Zr2PdAu3Al2 (No. 156) by EAM (force field) => shear modulus (VRH average) 14.05 GPa, E_VRH 40.23 GPa, elastic stiffness c11 108.3 GPa, elastic stiffness c12 96.90 GPa, elastic stiffness c13 77.72 GPa, elastic stiffness c33 179.0 GPa
NbW4Cr5 (No. 123) by PET-OMat-S (machine-learned potential) => shear modulus (VRH average) 111.5 GPa, E_VRH 291.8 GPa, elastic stiffness c11 454.2 GPa, elastic stiffness c12 156.1 GPa, elastic stiffness c13 152.9 GPa, elastic stiffness c33 445.3 GPa
TiV2TaSi4 (No. 25) by PET-OMAD-S (machine-learned potential) (remark: doubtful: it relaxed to a cell whose proportions differ from the given one's by over 8%) => shear modulus (VRH average) 70.67 GPa, E_VRH 185.7 GPa, Poisson's ratio νH in the Hill approximation 0.314, polycrystalline longitudinal sound velocity 6.298 km/s, transverse sound velocity vt of the polycrystalline aggregate 3.279 km/s, ΘD (elastic) 453.4 K
ZrICl (P-1) by PET-MAD-S 1.6+D3(BJ) (machine-learned potential) => shear modulus (VRH average) 16.98 GPa, E_VRH 42.47 GPa, Γ-point frequency of the computational cell's topmost phonon branch 289.5 cm⁻¹, configurational energy (C2/m ordering taken as zero) 13.03 meV atom⁻¹, Poisson's ratio νH in the Hill approximation 0.250
InSnTe (R-3m) by SevenNet-l3i5+D3(BJ) (machine-learned potential) => shear modulus (VRH average) 10.06 GPa, E_VRH 26.90 GPa, elastic stiffness c11 47.59 GPa, elastic stiffness c12 22.62 GPa, elastic stiffness c13 14.73 GPa, elastic stiffness c33 48.34 GPa
NaPbCoH6 (No. 8) by MACE-MPA-0 (machine-learned potential) (remark: doubtful: it relaxed to a cell whose proportions differ from the given one's by over 8%) => shear modulus (VRH average) 9.28 GPa, E_VRH 23.85 GPa, Poisson's ratio νH in the Hill approximation 0.285, polycrystalline longitudinal sound velocity 2.670 km/s, transverse sound velocity vt of the polycrystalline aggregate 1.463 km/s, ΘD (elastic) 208.9 K
YRu3AlP (No. 187) by PET-OMat-S (machine-learned potential) => shear modulus (VRH average) 44.04 GPa, E_VRH 121.3 GPa, elastic stiffness c11 185.6 GPa, elastic stiffness c12 145.1 GPa, elastic stiffness c13 142.1 GPa, elastic stiffness c33 273.3 GPa
NiTa2Br12 (No. 2) by rVV10 => shear modulus (VRH average) 14.10 GPa, E_VRH 35.30 GPa, largest on-site spin moment 1.366 μ_B, Poisson's ratio νH in the Hill approximation 0.252
selenium (Se) (No. 4) by PET-OMAD-S+D3(BJ) (machine-learned potential) (remark: doubtful) => shear modulus (VRH average) 22.83 GPa, E_VRH 55.42 GPa, Poisson's ratio νH in the Hill approximation 0.214; vs lab value: Se (amorphous): Young's modulus 10.21 GPa (derived from measured elastic constants), Poisson's ratio 0.322 (293 K); Se (trigonal gray, P3121): shear modulus 6.6 GPa (polycrystal)
Mg4PtPdGe2 (No. 187) by PET-OMat-S (machine-learned potential) => shear modulus (VRH average) 43.64 GPa, E_VRH 111.2 GPa, elastic stiffness c11 165.6 GPa, elastic stiffness c12 84.98 GPa, elastic stiffness c13 32.38 GPa, elastic stiffness c33 128.8 GPa
CoNi2In (No. 123) by r2SCAN (remark: doubtful) => shear modulus (VRH average) 51.93 GPa, E_VRH 140.3 GPa, elastic stiffness c11 188.2 GPa, elastic stiffness c12 151.6 GPa, elastic stiffness c13 136.8 GPa, elastic stiffness c33 187.8 GPa
LuI3O9 (P21/c) by PBEsol => shear modulus (VRH average) 28.35 GPa, E_VRH 66.11 GPa, Poisson's ratio νH in the Hill approximation 0.166, polycrystalline longitudinal sound velocity 3.362 km/s, transverse sound velocity vt of the polycrystalline aggregate 2.127 km/s
NbCo (Pnma) by PET-OMat-S (machine-learned potential) => shear modulus (VRH average) 35.66 GPa, E_VRH 100.8 GPa, Poisson's ratio νH in the Hill approximation 0.413, polycrystalline longitudinal sound velocity 5.221 km/s, transverse sound velocity vt of the polycrystalline aggregate 2.010 km/s, ΘD (elastic) 279.7 K
Li7Cu (C2/m) by PET-OMat-S (machine-learned potential) => shear modulus (VRH average) 6.86 GPa, E_VRH 18.12 GPa, Poisson's ratio νH in the Hill approximation 0.320, polycrystalline longitudinal sound velocity 4.434 km/s, transverse sound velocity vt of the polycrystalline aggregate 2.281 km/s, ΘD (elastic) 292.1 K
FeCo3Pt (P21/m) by PET-OMat-S (machine-learned potential) => shear modulus (VRH average) 74.09 GPa, E_VRH 195.0 GPa, Poisson's ratio νH in the Hill approximation 0.316, polycrystalline longitudinal sound velocity 4.851 km/s, transverse sound velocity vt of the polycrystalline aggregate 2.517 km/s, ΘD (elastic) 364.9 K
Ta15Co (No. 65) by SevenNet-0 (machine-learned potential) => shear modulus (VRH average) 19.80 GPa, E_VRH 57.50 GPa, Poisson's ratio νH in the Hill approximation 0.452, polycrystalline longitudinal sound velocity 3.755 km/s, transverse sound velocity vt of the polycrystalline aggregate 1.107 km/s, ΘD (elastic) 143.8 K